Simulation summary

When Mo(CO)6 adsorbed on a full inhibitor layer of (dimethylamino)trimethylsilane (bound by SiMe3(NMe2) + H* → SiC3H9* + C2H7N; 2.8 per nm²) on amorphous SiO₂ with 4.1×10¹⁴ OH/cm² (1.45 nm² surface unit cell, gas-phase pressure of 10 Pa) is calculated with transition-state theory on ωB97M-V//r2SCAN+rVV10 (remark: not checked against measurements; one patch of a glass that a learned potential made; the slab has a lower form; with estimated vibrations), the log10 of the equilibrium fractional coverage by the intact molecule, ignoring reactions (250 °C) is -7.6.